{"formula": "Nb2MoAl9", "sg": "#12", "xc": "DFT-PBEsol", "electronic density of states near the Fermi level (within about 0.4 eV) [states/eV per atom]": 0.273, "spin polarization near the Fermi level [%]": 10.14, "largest single-site spin moment (m_max) [Bohr magnetons]": 0.309}
{"formula": "WRh6Sn", "sg": "#123", "xc": "DFT (r2SCAN)", "electronic density of states near the Fermi level (within about 0.4 eV) [states/eV per atom]": 0.634}
{"formula": "Ti12AgZn3", "sg": "#123", "case": "neutral V_Ti (site 4 of 5), calculated in a cell of 32 atoms", "xc": "r2SCAN+SOC", "electronic density of states near the Fermi level (within about 0.4 eV) [states/eV per atom]": 1.287}
{"formula": "HfTi4Se5Te5", "sg": "P3m1", "xc": "r2SCAN+D3(BJ)", "electronic density of states near the Fermi level (within about 0.4 eV) [states/eV per atom]": 0.418}